Simulation summary

- anti-Ruddlesden–Popper Ba4As2O (I4/mmm): r²SCAN+rVV10 modulus of volume elasticity 44 GPa